{"compound": "isolated system of one neutral aluminum atom and one neutral silver atom", "system": "lowest-lying state found, measured from the free-atom dissociation limit", "method": "scalar-relativistic Hartree-Fock", "remark": "not checked against measurements", "interaction energy at a separation of 0.2 Å [eV]": 10970.0, "interaction energy at a separation of 0.25 Å [eV]": 6734.3, "interaction energy at a separation of 0.3 Å [eV]": 4442.0, "interaction energy at a separation of 0.35 Å [eV]": 3102.2, "interaction energy at a separation of 0.4 Å [eV]": 2208.6, "interaction energy at a separation of 0.45 Å [eV]": 1584.6}
{"compound": "isolated system of one neutral antimony atom and one neutral gold atom", "system": "lowest-lying state found, measured from the free-atom dissociation limit", "method": "scalar-relativistic MP2", "remark": "not checked against measurements", "interaction energy at a separation of 1.5 Å [eV]": 35.04, "interaction energy at a separation of 1.6 Å [eV]": 21.33, "interaction energy at a separation of 1.8 Å [eV]": 6.677, "interaction energy at a separation of 2 Å [eV]": 0.664, "interaction energy at a separation of 2.2 Å [eV]": -1.586, "interaction energy at a separation of 2.4 Å [eV]": -2.198}
{"compound": "isolated system of one neutral argon atom and one neutral lutetium atom", "system": "lowest-lying state found, measured from the free-atom dissociation limit", "method": "scalar-relativistic CCSD(T)", "remark": "not checked against measurements", "interaction energy at a separation of 0.45 Å [eV]": 2416.3, "interaction energy at a separation of 0.5 Å [eV]": 1723.6, "interaction energy at a separation of 0.6 Å [eV]": 937.7, "interaction energy at a separation of 0.7 Å [eV]": 553.9, "interaction energy at a separation of 0.8 Å [eV]": 341.6, "interaction energy at a separation of 0.9 Å [eV]": 214.9}
{"compound": "an isolated pair of neutral N and Pd atoms", "system": "lowest electronic state found, relative to the separate atoms", "method": "scalar-relativistic PBE0", "remark": "not checked against measurements", "interaction energy at a separation of 1 Å [eV]": 35.90, "interaction energy at a separation of 1.1 Å [eV]": 20.18, "interaction energy at a separation of 1.2 Å [eV]": 10.55, "interaction energy at a separation of 1.3 Å [eV]": 4.740, "interaction energy at a separation of 1.4 Å [eV]": 1.329, "interaction energy at a separation of 1.5 Å [eV]": -0.577}
{"compound": "an isolated pair of neutral Y and Ir atoms", "system": "lowest electronic state found, relative to the separate atoms", "method": "scalar-relativistic ωB97M-V", "remark": "not checked against measurements", "interaction energy at a separation of 0.8 Å [eV]": 632.7, "interaction energy at a separation of 0.9 Å [eV]": 379.3, "interaction energy at a separation of 1 Å [eV]": 228.7}
{"compound": "an isolated pair of neutral Ca and Ga atoms", "system": "lowest electronic state found, relative to the separate atoms", "method": "scalar-relativistic CCSD(T)", "remark": "not checked against measurements", "interaction energy at a separation of 0.5 Å [eV]": 1149.9, "interaction energy at a separation of 0.6 Å [eV]": 615.0, "interaction energy at a separation of 0.7 Å [eV]": 359.1, "interaction energy at a separation of 0.8 Å [eV]": 226.0, "interaction energy at a separation of 0.9 Å [eV]": 148.9, "interaction energy at a separation of 1 Å [eV]": 99.83}
{"compound": "isolated system of one neutral boron atom and one neutral chromium atom", "system": "lowest-lying state found, measured from the free-atom dissociation limit", "method": "scalar-relativistic r2SCAN", "remark": "not checked against measurements", "interaction energy at a separation of 0.35 Å [eV]": 743.0, "interaction energy at a separation of 0.4 Å [eV]": 532.1, "interaction energy at a separation of 0.45 Å [eV]": 393.3, "interaction energy at a separation of 0.5 Å [eV]": 295.9, "interaction energy at a separation of 0.6 Å [eV]": 167.6, "interaction energy at a separation of 0.7 Å [eV]": 93.49}
{"compound": "isolated system of one neutral indium atom and one neutral osmium atom", "system": "lowest-lying state found, measured from the free-atom dissociation limit", "method": "scalar-relativistic r2SCAN", "remark": "not checked against measurements", "interaction energy at a separation of 0.4 Å [eV]": 8211.4, "interaction energy at a separation of 0.45 Å [eV]": 5682.4, "interaction energy at a separation of 0.5 Å [eV]": 4055.8, "interaction energy at a separation of 0.6 Å [eV]": 2218.2, "interaction energy at a separation of 0.7 Å [eV]": 1270.5, "interaction energy at a separation of 0.8 Å [eV]": 744.3}
{"compound": "isolated system of one neutral carbon atom and one neutral iodine atom", "system": "lowest-lying state found, measured from the free-atom dissociation limit", "method": "scalar-relativistic ωB97M-V", "remark": "not checked against measurements", "interaction energy at a separation of 1.8 Å [eV]": -2.257, "interaction energy at a separation of 2 Å [eV]": -2.820}
{"compound": "isolated system of one neutral carbon atom and one neutral rhenium atom", "system": "lowest-lying state found, measured from the free-atom dissociation limit", "method": "scalar-relativistic PBE0", "remark": "not checked against measurements; lacks spin-orbit coupling, which matters here", "interaction energy at a separation of 1.4 Å [eV]": -2.630, "interaction energy at a separation of 1.5 Å [eV]": -4.691}
{"compound": "an isolated pair of neutral Li and Cs atoms", "system": "lowest electronic state found, relative to the separate atoms", "method": "scalar-relativistic Hartree-Fock", "remark": "not checked against measurements", "interaction energy at a separation of 0.8 Å [eV]": 103.5, "interaction energy at a separation of 0.9 Å [eV]": 71.17, "interaction energy at a separation of 1 Å [eV]": 50.79, "interaction energy at a separation of 1.1 Å [eV]": 37.04, "interaction energy at a separation of 1.2 Å [eV]": 27.25, "interaction energy at a separation of 1.3 Å [eV]": 20.09}
{"compound": "isolated system of one neutral silver atom and one neutral osmium atom", "system": "lowest-lying state found, measured from the free-atom dissociation limit", "method": "scalar-relativistic r2SCAN", "remark": "not checked against measurements; lacks spin-orbit coupling, which matters here", "interaction energy at a separation of 1.8 Å [eV]": 6.332, "interaction energy at a separation of 2 Å [eV]": 1.385, "interaction energy at a separation of 2.2 Å [eV]": -0.696, "interaction energy at a separation of 2.4 Å [eV]": -1.418}
{"compound": "an isolated pair of neutral Mn and Zr atoms", "system": "lowest electronic state found, relative to the separate atoms", "method": "scalar-relativistic CCSD(T)", "remark": "not checked against measurements", "interaction energy at a separation of 0.35 Å [eV]": 4509.9, "interaction energy at a separation of 0.4 Å [eV]": 3126.7, "interaction energy at a separation of 0.45 Å [eV]": 2246.5, "interaction energy at a separation of 0.5 Å [eV]": 1644.8, "interaction energy at a separation of 0.6 Å [eV]": 926.2, "interaction energy at a separation of 0.7 Å [eV]": 529.4}
{"compound": "isolated system of one neutral calcium atom and one neutral molybdenum atom", "system": "lowest-lying state found, measured from the free-atom dissociation limit", "method": "scalar-relativistic Hartree-Fock", "remark": "not checked against measurements", "interaction energy at a separation of 1.2 Å [eV]": 58.00, "interaction energy at a separation of 1.3 Å [eV]": 39.97, "interaction energy at a separation of 1.4 Å [eV]": 27.73, "interaction energy at a separation of 1.5 Å [eV]": 19.55, "interaction energy at a separation of 1.6 Å [eV]": 14.17, "interaction energy at a separation of 1.8 Å [eV]": 8.212}
{"compound": "an isolated pair of neutral Cr and Xe atoms", "system": "lowest electronic state found, relative to the separate atoms", "method": "scalar-relativistic r2SCAN", "remark": "not checked against measurements", "interaction energy at a separation of 0.3 Å [eV]": 8156.0, "interaction energy at a separation of 0.35 Å [eV]": 5519.0, "interaction energy at a separation of 0.4 Å [eV]": 3887.8, "interaction energy at a separation of 0.45 Å [eV]": 2814.3, "interaction energy at a separation of 0.5 Å [eV]": 2044.4, "interaction energy at a separation of 0.6 Å [eV]": 1109.2}
{"compound": "isolated system of one neutral nitrogen atom and one neutral arsenic atom", "system": "lowest-lying state found, measured from the free-atom dissociation limit", "method": "scalar-relativistic r2SCAN", "remark": "not checked against measurements", "interaction energy at a separation of 0.4 Å [eV]": 920.6, "interaction energy at a separation of 0.45 Å [eV]": 654.9, "interaction energy at a separation of 0.5 Å [eV]": 477.0, "interaction energy at a separation of 0.6 Å [eV]": 269.1, "interaction energy at a separation of 0.7 Å [eV]": 162.1, "interaction energy at a separation of 0.8 Å [eV]": 99.52}
{"compound": "isolated system of two neutral niobium atoms", "system": "lowest-lying state found, measured from the free-atom dissociation limit", "method": "scalar-relativistic CCSD(T)", "remark": "not checked against measurements", "interaction energy at a separation of 1.1 Å [eV]": 109.4, "interaction energy at a separation of 1.2 Å [eV]": 64.48, "interaction energy at a separation of 1.3 Å [eV]": 36.65, "interaction energy at a separation of 1.4 Å [eV]": 19.26, "interaction energy at a separation of 1.5 Å [eV]": 8.532, "interaction energy at a separation of 1.6 Å [eV]": 2.142}
{"compound": "isolated system of one neutral helium atom and one neutral indium atom", "system": "lowest-lying state found, measured from the free-atom dissociation limit", "method": "scalar-relativistic r2SCAN", "remark": "not checked against measurements", "interaction energy at a separation of 1.3 Å [eV]": 6.744, "interaction energy at a separation of 1.4 Å [eV]": 4.626, "interaction energy at a separation of 1.5 Å [eV]": 3.221, "interaction energy at a separation of 1.6 Å [eV]": 2.273, "interaction energy at a separation of 1.8 Å [eV]": 1.170, "interaction energy at a separation of 2 Å [eV]": 0.618}
{"compound": "isolated system of one neutral selenium atom and one neutral bismuth atom", "system": "lowest-lying state found, measured from the free-atom dissociation limit", "method": "scalar-relativistic Hartree-Fock", "remark": "not checked against measurements; lacks spin-orbit coupling, which matters here", "interaction energy at a separation of 1.1 Å [eV]": 163.8, "interaction energy at a separation of 1.2 Å [eV]": 107.9, "interaction energy at a separation of 1.3 Å [eV]": 72.07, "interaction energy at a separation of 1.4 Å [eV]": 48.37, "interaction energy at a separation of 1.5 Å [eV]": 32.28, "interaction energy at a separation of 1.6 Å [eV]": 21.22}
{"compound": "isolated system of one neutral tin atom and one neutral bismuth atom", "system": "lowest-lying state found, measured from the free-atom dissociation limit", "method": "scalar-relativistic Hartree-Fock", "remark": "not checked against measurements", "interaction energy at a separation of 0.4 Å [eV]": 8983.9, "interaction energy at a separation of 0.45 Å [eV]": 6320.3, "interaction energy at a separation of 0.5 Å [eV]": 4607.0, "interaction energy at a separation of 0.6 Å [eV]": 2613.1, "interaction energy at a separation of 0.7 Å [eV]": 1529.5, "interaction energy at a separation of 0.8 Å [eV]": 929.2}
{"compound": "isolated system of one neutral sodium atom and one neutral arsenic atom", "system": "lowest-lying state found, measured from the free-atom dissociation limit", "method": "scalar-relativistic r2SCAN", "remark": "not checked against measurements", "interaction energy at a separation of 0.2 Å [eV]": 6958.7, "interaction energy at a separation of 0.25 Å [eV]": 4419.9, "interaction energy at a separation of 0.3 Å [eV]": 2897.2, "interaction energy at a separation of 0.35 Å [eV]": 1965.2, "interaction energy at a separation of 0.4 Å [eV]": 1374.6, "interaction energy at a separation of 0.45 Å [eV]": 990.1}
{"compound": "an isolated pair of neutral I and Xe atoms", "system": "lowest electronic state found, relative to the separate atoms", "method": "scalar-relativistic r2SCAN", "remark": "not checked against measurements", "interaction energy at a separation of 1.4 Å [eV]": 83.19, "interaction energy at a separation of 1.5 Å [eV]": 59.79, "interaction energy at a separation of 1.6 Å [eV]": 42.99, "interaction energy at a separation of 1.8 Å [eV]": 22.71, "interaction energy at a separation of 2 Å [eV]": 11.79, "interaction energy at a separation of 2.2 Å [eV]": 5.996}
{"compound": "an isolated pair of neutral C and O atoms", "system": "lowest electronic state found, relative to the separate atoms", "method": "scalar-relativistic r2SCAN", "remark": "not checked against measurements", "interaction energy at a separation of 0.25 Å [eV]": 744.3, "interaction energy at a separation of 0.3 Å [eV]": 507.6, "interaction energy at a separation of 0.35 Å [eV]": 366.1, "interaction energy at a separation of 0.4 Å [eV]": 268.7, "interaction energy at a separation of 0.45 Å [eV]": 194.1, "interaction energy at a separation of 0.5 Å [eV]": 136.9}
{"compound": "isolated system of one neutral beryllium atom and one neutral tantalum atom", "system": "lowest-lying state found, measured from the free-atom dissociation limit", "method": "scalar-relativistic r2SCAN", "remark": "not checked against measurements; lacks spin-orbit coupling, which matters here", "interaction energy at a separation of 0.7 Å [eV]": 156.8, "interaction energy at a separation of 0.8 Å [eV]": 95.24, "interaction energy at a separation of 0.9 Å [eV]": 58.20, "interaction energy at a separation of 1 Å [eV]": 35.84, "interaction energy at a separation of 1.1 Å [eV]": 22.43, "interaction energy at a separation of 1.2 Å [eV]": 14.41}